compound & case & functional & remark & result \\
\hline
CNH* → NH* + C* on Al-terminated Ni2Al3(10-11) & - & harmonic transition-state theory on rev-vdW-DF2 & this method missed its lab check on barriers & lg(k_fwd/s⁻¹) at 200 °C 2.8; lg(k_fwd/s⁻¹) at 300 °C 4.6; lg(k_fwd/s⁻¹) at 400 °C 5.9; log10 of the reverse reaction rate per site in s⁻¹ at unit coverages and 300 °C -9.5 \\
reaction Al(C2H5)(acac)* → Al(acac)* + C2H5* on Al/Cu-terminated θ-CuAl2(101) & acac: acetylacetonate & harmonic transition-state theory on RPBE//rev-vdW-DF2 & - & lg(k_fwd/s⁻¹) at 200 °C 3.6; lg(k_fwd/s⁻¹) at 300 °C 5.2; lg(k_fwd/s⁻¹) at 400 °C 6.4; log10 of the reverse reaction rate per site in s⁻¹ at unit coverages and 300 °C 9.0 \\
the reaction Al(N(CH3)2)3Br* → Al(N(CH3)2)3* + Br* on Al-terminated D023-ZrAl3(110) & - & harmonic transition-state theory on r2SCAN+rVV10//rev-vdW-DF2 & the same calculation in rev-vdW-DF2 missed its lab check on barriers & lg(k_fwd/s⁻¹) at 200 °C 6.8; lg(k_fwd/s⁻¹) at 300 °C 8.0; lg(k_fwd/s⁻¹) at 400 °C 8.9; log10 of the reverse reaction rate per site in s⁻¹ at unit coverages and 300 °C 1.8 \\
reaction Hf(HN(CH3)2)(N(CH3)2)2Cp(NH)* → Hf(N(CH3)2)2Cp(NH)* + HN(CH3)2* on Hf/N-terminated HfN(100) & - & harmonic transition-state theory on r2SCAN+rVV10//rev-vdW-DF2 & the same calculation in rev-vdW-DF2 missed its lab check on barriers; the barrier may be far too high, as the path may not begin at the reactant's lowest pose; no saddle, as the path falls straight to the products & lg(k_fwd/s⁻¹) at 200 °C 2.7; lg(k_fwd/s⁻¹) at 300 °C 4.3; lg(k_fwd/s⁻¹) at 400 °C 5.5; log10 of the reverse reaction rate per site in s⁻¹ at unit coverages and 300 °C -2.5 \\
reaction Ni(CH2CHCH2)(Cp)* → Ni(CH2CHCH2)* + (Cp)* on Ni-terminated δ-Ni2Si(100) (axes b < a < c) & - & harmonic transition-state theory on RPBE//rev-vdW-DF2 & an adsorbate's ring lies on the surface, and has nearly left its metal; the saddle has no imaginary mode on a rigid slab & lg(k_fwd/s⁻¹) at 200 °C 11.7; lg(k_fwd/s⁻¹) at 300 °C 12.1; lg(k_fwd/s⁻¹) at 400 °C 12.3 \\
reaction Co(tmeda)Cl2* → CoCl2* + tmeda* on Co/Si-terminated CoSi(100) precovered with 6.4 Cl per nm² & 1.56 nm² cell, tmeda: tetramethylethylenediamine & harmonic transition-state theory on rev-vdW-DF2 & this method missed its lab check on clean surfaces' barriers; the barrier may be far too high, as the path may not begin at the reactant's lowest pose; only an estimate, as no saddle converged; may be too fast, as any rise to the separated fragments isn't counted & lg(k_fwd/s⁻¹) at 200 °C 6.2; lg(k_fwd/s⁻¹) at 300 °C 7.4; lg(k_fwd/s⁻¹) at 400 °C 8.3 \\
elementary step Mo(N(CH3)2)4* → Mo(CH3NCH2)(N(CH3)2)3* + H* on a CO-precovered (9.1 nm⁻²) Mo(110) slab & simulation cell of 1.75 nm² in the surface plane & harmonic transition-state theory on optB88-vdW//rev-vdW-DF2 & the same calculation in rev-vdW-DF2 missed its lab check on clean surfaces' barriers; may be too fast, as any rise to the separated fragments isn't counted & lg(k_fwd/s⁻¹) at 200 °C 10.2; lg(k_fwd/s⁻¹) at 300 °C 10.7; lg(k_fwd/s⁻¹) at 400 °C 11.1 \\
the reaction PtF6* → PtF5* + F* on Si-terminated PtSi(011) (axes b < a < c) precovered with 2.5 H per nm² & 1.58 nm² cell & harmonic transition-state theory on r2SCAN+rVV10//rev-vdW-DF2 & the same calculation in rev-vdW-DF2 missed its lab check on clean surfaces' barriers; it may split as it lands; may be too fast, as any rise to the separated fragments isn't counted; further bonds break past the saddle & lg(k_fwd/s⁻¹) at 200 °C 12.0; lg(k_fwd/s⁻¹) at 300 °C 12.2; lg(k_fwd/s⁻¹) at 400 °C 12.3 \\
reaction Ru(CH2CHCH2)2(cod)* → Ru(cyclo[CCH2CH2CHCHCH2CH2CH])(CH2CHCH2)2* + H* on Ru(0001) precovered with 1.9 CH2CHCH2 per nm² & 1.59 nm² cell, cod: 1,5-cyclooctadiene & harmonic transition-state theory on rev-vdW-DF2 & this method missed its lab check on clean surfaces' barriers; the barrier may be too high, as the path starts above the reactants' lowest state; may be too fast, as any rise to the separated fragments isn't counted & lg(k_fwd/s⁻¹) at 200 °C 0.7; lg(k_fwd/s⁻¹) at 300 °C 2.9; lg(k_fwd/s⁻¹) at 400 °C 4.4 \\
reaction Rh(C2H4)2(acac)* → Rh(CH3C(O)CHC(CH2)O)(C2H4)2* + H* on Rh(111) precovered with 6.4 CH3 per nm² & 1.57 nm² cell, acac: acetylacetonate & harmonic transition-state theory on optB88-vdW//rev-vdW-DF2 & the same calculation in rev-vdW-DF2 missed its lab check on clean surfaces' barriers; the barrier may be too high, as the path starts above the reactants' lowest state; may be too fast, as any rise to the separated fragments isn't counted & lg(k_fwd/s⁻¹) at 200 °C 0.1; lg(k_fwd/s⁻¹) at 300 °C 1.9; lg(k_fwd/s⁻¹) at 400 °C 3.2 \\
the reaction Ir(cod)(Cp)* → Ir(cyclo[CCHCHCHCH])(cod)* + H* on Ir(211) precovered with 7.7 CO per nm² & 1.82 nm² cell, cod: 1,5-cyclooctadiene & harmonic transition-state theory on RPBE//rev-vdW-DF2 & the saddle has no imaginary mode on a rigid slab; the barrier may be too low, as DFT didn't follow the whole path; may be too fast, as any rise to the separated fragments isn't counted; the reactant is unbound in this method, so this means little & lg(k_fwd/s⁻¹) at 200 °C 1.1; lg(k_fwd/s⁻¹) at 300 °C 3.1; lg(k_fwd/s⁻¹) at 400 °C 4.5 \\
reaction Ni(Me-amd)2* + O* → Ni(CH3NC(CH3)NCH2)(Me-amd)* + OH* on Ni(111) & Me-amd: N,N'-dimethylacetamidinate & harmonic transition-state theory on optB88-vdW//rev-vdW-DF2 & the same calculation in rev-vdW-DF2 missed its lab check on barriers; the barrier may be too low, as DFT didn't follow the whole path & log10 of the forward rate coefficient in s⁻¹ per surface site at 200 °C, for unit coverages of the reactants 2.5; log10 of the forward rate coefficient in s⁻¹ per surface site at 300 °C, for unit coverages of the reactants 4.4; log10 of the forward rate coefficient in s⁻¹ per surface site at 400 °C, for unit coverages of the reactants 5.7; log10 of the reverse reaction rate per site in s⁻¹ at unit coverages and 300 °C 4.2 \\